DFT results

Q: What does LDA give for the polar Pca2₁ phase of ZrO2 with 6.25 cat.% In and compensating vacancies on 1.56% of O sites ((001) film at 0% biaxial strain, one quasi-random Zr30In2O63 cell, single domain, axis 1 the long one and 3 along the polarization as counted from fluorite) (remark: not checked against measurements)?
A: The elastic tensor component C11 is 383 GPa, the elastic tensor component C22 is 384 GPa, the elastic tensor component C33 is 378 GPa, the elastic tensor component C23 is 136 GPa, the elastic tensor component C13 is 129 GPa and the elastic tensor component C12 is 162 GPa.

Task: estimate the LDA result for Pca21-phase Hf0.5Zr0.5O2 with aluminum on 6.25% of its cation sites, 1.56% of its O sites vacant to compensate and a further 1.56% vacant without compensation (stress-free, one quasi-random Hf15Zr15Al2O62 cell, single domain, axis 1 the long one and 3 along the polarization as counted from fluorite) (remark: not checked against measurements).
Answer: elastic tensor component C11 369 GPa, elastic tensor component C22 394 GPa, elastic tensor component C33 389 GPa, elastic tensor component C23 139 GPa, elastic tensor component C13 124 GPa and elastic tensor component C12 156 GPa

Task: estimate the HSE06 result for wurtzite GaN co-doped with Mg (25% of cation sites) and Si (25% of cation sites) (stress-free, one quasi-random Ga24Mg12Si12N48 cell, single domain) (remark: not checked against measurements).
Answer: elastic tensor component C11 336 GPa, elastic tensor component C12 126 GPa, elastic tensor component C13 100 GPa, elastic tensor component C33 347 GPa and elastic tensor component C44 99 GPa

Task: estimate the LDA result for wurtzite GaN co-doped with Ca (4.17% of cation sites) and Ta (2.08% of cation sites) (stress-free, one quasi-random Ga45Ca2TaN48 cell, single domain) (remark: not checked against measurements).
Answer: elastic tensor component C11 336 GPa, elastic tensor component C12 136 GPa, elastic tensor component C13 107 GPa, elastic tensor component C33 359 GPa and elastic tensor component C44 87 GPa

Q: What does HSE06 give for Hf0.5Zr0.5O2 (polar orthorhombic, No. 29) doped with Y and Ta on 6.25% and 6.25% of the cation sites respectively (stress-free, one quasi-random Hf14Zr14Y2Ta2O64 cell, single domain, axis 1 the long one and 3 along the polarization as counted from fluorite) (remark: not checked against measurements)?
A: The elastic tensor component C11 is 351 GPa, the elastic tensor component C22 is 405 GPa, the elastic tensor component C33 is 396 GPa, the elastic tensor component C23 is 130 GPa, the elastic tensor component C13 is 101 GPa and the elastic tensor component C12 is 135 GPa.

Q: What does LDA give for cerium-doped ZrO2 in the polar Pca2_1 phase, Ce on 6.25% of cation sites ((111) film at +1% biaxial strain, one quasi-random Zr30Ce2O64 cell, single domain, axis 1 the long one and 3 along the polarization as counted from fluorite) (remark: not checked against measurements)?
A: The elastic tensor component C11 is 364 GPa, the elastic tensor component C22 is 383 GPa, the elastic tensor component C33 is 369 GPa, the elastic tensor component C23 is 131 GPa, the elastic tensor component C13 is 119 GPa and the elastic tensor component C12 is 149 GPa.

Q: What does GGA-PBEsol give for wurtzite GaN doped with 16.7% Sc on the cation sites, with the dopants aligned in continuous columns along the c axis (stress-free, Ga40Sc8N48 cell, single domain) (remark: not checked against measurements)?
A: The elastic tensor component C11 is 302 GPa, the elastic tensor component C12 is 136 GPa, the elastic tensor component C13 is 108 GPa, the elastic tensor component C33 is 303 GPa and the elastic tensor component C44 is 81 GPa.

Q: What does r2SCAN+rVV10 give for the polar Pca2₁ phase of HfO2 with 3.12 cat.% Ba and compensating vacancies on 1.56% of O sites ((111) film at +3% biaxial strain, one quasi-random Hf31BaO63 cell, single domain, axis 1 the long one and 3 along the polarization as counted from fluorite) (remark: not checked against measurements)?
A: The elastic tensor component C11 is 172 GPa, the elastic tensor component C22 is 337 GPa, the elastic tensor component C33 is 336 GPa, the elastic tensor component C23 is 85 GPa, the elastic tensor component C13 is 17 GPa and the elastic tensor component C12 is 49 GPa.

Task: estimate the GGA-PBEsol result for wurtzite GaN with Sc on 8.33% of the cation sites ((0001) film at -2% biaxial strain, one quasi-random Ga44Sc4N48 cell, single domain) (remark: not checked against measurements).
Answer: elastic tensor component C11 347 GPa, elastic tensor component C12 156 GPa, elastic tensor component C13 113 GPa, elastic tensor component C33 378 GPa and elastic tensor component C44 79 GPa

Q: What does r2SCAN+rVV10 give for polar orthorhombic (Pca21) Hf0.75Zr0.25O2 with Sc on 6.25% of the cation sites and compensating vacancies on 1.56% of the O sites (stress-free, one quasi-random Hf23Zr7Sc2O63 cell, single domain, axis 1 the long one and 3 along the polarization as counted from fluorite) (remark: not checked against measurements)?
A: The elastic tensor component C11 is 390 GPa, the elastic tensor component C22 is 400 GPa, the elastic tensor component C33 is 399 GPa, the elastic tensor component C23 is 132 GPa, the elastic tensor component C13 is 118 GPa and the elastic tensor component C12 is 153 GPa.

Task: estimate the r²SCAN result for wurtzite GaN with La on 33.3% of the cation sites ((0001) film at 0% biaxial strain, one quasi-random Ga32La16N48 cell, single domain) (remark: not checked against measurements).
Answer: elastic tensor component C11 176 GPa, elastic tensor component C12 100 GPa, elastic tensor component C13 99 GPa, elastic tensor component C33 209 GPa and elastic tensor component C44 36 GPa

Q: What does r2SCAN+rVV10 give for wurtzite Al0.83Sc0.17N alloyed with In at 12.5% of the cation sites (stress-free, one quasi-random Al34Sc8In6N48 cell, single domain) (remark: not checked against measurements)?
A: The elastic tensor component C11 is 324 GPa, the elastic tensor component C12 is 142 GPa, the elastic tensor component C13 is 122 GPa, the elastic tensor component C33 is 280 GPa and the elastic tensor component C44 is 96 GPa.

Task: estimate the HSE06 result for polar orthorhombic (Pca21) ZrO2 with Sn on 6.25% of the cation sites (stress-free, one quasi-random Zr30Sn2O64 cell, single domain, axis 1 the long one and 3 along the polarization as counted from fluorite) (remark: not checked against measurements).
Answer: elastic tensor component C11 285 GPa, elastic tensor component C22 388 GPa, elastic tensor component C33 381 GPa, elastic tensor component C23 119 GPa, elastic tensor component C13 67 GPa and elastic tensor component C12 105 GPa

Q: What does LDA give for Gd,Ti-codoped polar orthorhombic (Pca2_1) HfO2 with Gd on 6.25% and Ti on 3.12% of the cation sites and compensating vacancies on 1.56% of the O sites (stress-free, one quasi-random Hf29Gd2TiO63 cell, single domain, axis 1 the long one and 3 along the polarization as counted from fluorite) (remark: not checked against measurements)?
A: The elastic tensor component C11 is 401 GPa, the elastic tensor component C22 is 399 GPa, the elastic tensor component C33 is 397 GPa, the elastic tensor component C23 is 140 GPa, the elastic tensor component C13 is 136 GPa and the elastic tensor component C12 is 166 GPa.

Task: estimate the LDA result for wurtzite GaN alloyed with In at 16.7% of the cation sites ((0001) film at -3% biaxial strain, one quasi-random Ga40In8N48 cell, single domain) (remark: not checked against measurements).
Answer: elastic tensor component C11 377 GPa, elastic tensor component C12 176 GPa, elastic tensor component C13 118 GPa, elastic tensor component C33 435 GPa and elastic tensor component C44 79 GPa

Task: estimate the r2SCAN+rVV10 result for wurtzite GaN co-doped with Ca (4.17% of cation sites) and Si (4.17% of cation sites) (stress-free, one quasi-random Ga44Ca2Si2N48 cell, single domain) (remark: not checked against measurements).
Answer: elastic tensor component C11 344 GPa, elastic tensor component C12 134 GPa, elastic tensor component C13 103 GPa, elastic tensor component C33 376 GPa and elastic tensor component C44 91 GPa

Task: estimate the LDA result for the polar Pca2₁ phase of Hf0.5Zr0.5O2 with 3.12 cat.% Sr and compensating vacancies on 1.56% of O sites ((001) film at 0% biaxial strain, one quasi-random Zr16Hf15SrO63 cell, single domain, axis 1 the long one and 3 along the polarization as counted from fluorite) (remark: not checked against measurements).
Answer: elastic tensor component C11 395 GPa, elastic tensor component C22 380 GPa, elastic tensor component C33 372 GPa, elastic tensor component C23 129 GPa, elastic tensor component C13 130 GPa and elastic tensor component C12 161 GPa

Task: estimate the r2SCAN+rVV10 result for polar orthorhombic (Pca21) Hf0.5Zr0.5O2 with Ce on 6.25% of the cation sites ((111) film at +3% biaxial strain, one quasi-random Hf15Zr15Ce2O64 cell, single domain, axis 1 the long one and 3 along the polarization as counted from fluorite) (remark: not checked against measurements).
Answer: elastic tensor component C11 231 GPa, elastic tensor component C22 354 GPa, elastic tensor component C33 355 GPa, elastic tensor component C23 101 GPa, elastic tensor component C13 52 GPa and elastic tensor component C12 72 GPa

Task: estimate the GGA-PBEsol result for HfO2 (polar orthorhombic, No. 29) doped with La and Ta on 12.5% and 12.5% of the cation sites respectively (stress-free, one quasi-random Hf24La4Ta4O64 cell, single domain, axis 1 the long one and 3 along the polarization as counted from fluorite) (remark: not checked against measurements; the polar phase is strongly distorted).
Answer: elastic tensor component C11 194 GPa, elastic tensor component C22 336 GPa, elastic tensor component C33 318 GPa, elastic tensor component C23 120 GPa, elastic tensor component C13 60 GPa and elastic tensor component C12 83 GPa

Task: estimate the GGA-PBEsol result for polar orthorhombic (Pca21) HfO2 with Sc on 6.25% of the cation sites and compensating vacancies on 1.56% of the O sites ((001) film at -2% biaxial strain, one quasi-random Hf30Sc2O63 cell, single domain, axis 1 the long one and 3 along the polarization as counted from fluorite) (remark: not checked against measurements).
Answer: elastic tensor component C11 441 GPa, elastic tensor component C22 397 GPa, elastic tensor component C33 420 GPa, elastic tensor component C23 151 GPa, elastic tensor component C13 143 GPa and elastic tensor component C12 197 GPa

Q: What does r2SCAN+rVV10 give for wz-AlN with In on 25% of all cation sites, added plane by plane to adjacent (0001) layers (stress-free, Al36In12N48 cell, single domain) (remark: not checked against measurements)?
A: The elastic tensor component C11 is 331 GPa, the elastic tensor component C12 is 122 GPa, the elastic tensor component C13 is 104 GPa, the elastic tensor component C33 is 374 GPa and the elastic tensor component C44 is 83 GPa.

Task: estimate the HSE06 result for the polar Pca2₁ phase of Hf0.5Zr0.5O2 with 12.5 cat.% Fe and compensating vacancies on 3.12% of O sites (stress-free, one quasi-random Hf14Zr14Fe4O62 cell, single domain, axis 1 the long one and 3 along the polarization as counted from fluorite) (remark: not checked against measurements).
Answer: elastic tensor component C11 292 GPa, elastic tensor component C22 365 GPa, elastic tensor component C33 364 GPa, elastic tensor component C23 120 GPa, elastic tensor component C13 76 GPa and elastic tensor component C12 112 GPa

Task: estimate the LDA result for Hf0.5Zr0.5O2 (polar orthorhombic, No. 29) doped with Gd and Ta on 3.12% and 3.12% of the cation sites respectively (stress-free, one quasi-random Hf15Zr15GdTaO64 cell, single domain, axis 1 the long one and 3 along the polarization as counted from fluorite) (remark: not checked against measurements).
Answer: elastic tensor component C11 408 GPa, elastic tensor component C22 402 GPa, elastic tensor component C33 379 GPa, elastic tensor component C23 136 GPa, elastic tensor component C13 130 GPa and elastic tensor component C12 167 GPa

Task: estimate the HSE06 result for wurtzite AlN co-doped with Be (4.17% of cation sites) and Hf (4.17% of cation sites) (stress-free, one quasi-random Al44Be2Hf2N48 cell, single domain) (remark: not checked against measurements).
Answer: elastic tensor component C11 386 GPa, elastic tensor component C12 140 GPa, elastic tensor component C13 116 GPa, elastic tensor component C33 350 GPa and elastic tensor component C44 118 GPa

Task: estimate the r²SCAN result for wurtzite GaN alloyed with Gd at 8.33% of the cation sites ((0001) film at +3% biaxial strain, one quasi-random Ga44Gd4N48 cell, single domain) (remark: not checked against measurements).
Answer: elastic tensor component C11 272 GPa, elastic tensor component C12 92 GPa, elastic tensor component C13 90 GPa, elastic tensor component C33 290 GPa and elastic tensor component C44 92 GPa

Task: estimate the r2SCAN+rVV10 result for wurtzite GaN alloyed with Y at 16.7% of the cation sites ((0001) film at 0% biaxial strain, one quasi-random Ga40Y8N48 cell, single domain) (remark: not checked against measurements).
Answer: elastic tensor component C11 288 GPa, elastic tensor component C12 135 GPa, elastic tensor component C13 115 GPa, elastic tensor component C33 283 GPa and elastic tensor component C44 76 GPa

Task: estimate the r²SCAN result for wurtzite AlN with Mg on 4.17% of the cation sites and Ti on 4.17% of the cation sites (stress-free, one quasi-random Al44Mg2Ti2N48 cell, single domain) (remark: not checked against measurements).
Answer: elastic tensor component C11 386 GPa, elastic tensor component C12 138 GPa, elastic tensor component C13 110 GPa, elastic tensor component C33 350 GPa and elastic tensor component C44 118 GPa

Q: What does GGA-PBEsol give for wurtzite GaN alloyed with Yb at 33.3% of the cation sites (stress-free, one quasi-random Ga32Yb16N48 cell, single domain) (remark: not checked against measurements)?
A: The elastic tensor component C11 is 242 GPa, the elastic tensor component C12 is 128 GPa, the elastic tensor component C13 is 116 GPa, the elastic tensor component C33 is 208 GPa and the elastic tensor component C44 is 65 GPa.

Task: estimate the GGA-PBEsol result for polar orthorhombic (Pca21) HfO2 with La on 12.5% of the cation sites and compensating vacancies on 3.12% of the O sites ((001) film at 0% biaxial strain, one quasi-random Hf28La4O62 cell, single domain, axis 1 the long one and 3 along the polarization as counted from fluorite) (remark: not checked against measurements).
Answer: elastic tensor component C11 304 GPa, elastic tensor component C22 348 GPa, elastic tensor component C33 366 GPa, elastic tensor component C23 129 GPa, elastic tensor component C13 113 GPa and elastic tensor component C12 127 GPa

Task: estimate the LDA result for wurtzite GaN alloyed with In at 8.33% of the cation sites ((0001) film at -2% biaxial strain, one quasi-random Ga44In4N48 cell, single domain) (remark: not checked against measurements).
Answer: elastic tensor component C11 381 GPa, elastic tensor component C12 166 GPa, elastic tensor component C13 112 GPa, elastic tensor component C33 432 GPa and elastic tensor component C44 87 GPa

Q: What does HSE06 give for wurtzite AlN co-doped with Sr (12.5% of cation sites) and Si (12.5% of cation sites) (stress-free, one quasi-random Al36Sr6Si6N48 cell, single domain) (remark: not checked against measurements)?
A: The elastic tensor component C11 is 307 GPa, the elastic tensor component C12 is 129 GPa, the elastic tensor component C13 is 101 GPa, the elastic tensor component C33 is 320 GPa and the elastic tensor component C44 is 92 GPa.

Task: estimate the GGA-PBEsol result for vacancy-compensated Ca-doped wurtzite AlN (Ca on 6.25% of cation sites, vacancies on 2.08% of N sites) (stress-free, one quasi-random Al45Ca3N47 cell, single domain) (remark: not checked against measurements).
Answer: elastic tensor component C11 316 GPa, elastic tensor component C12 118 GPa, elastic tensor component C13 88 GPa, elastic tensor component C33 261 GPa and elastic tensor component C44 95 GPa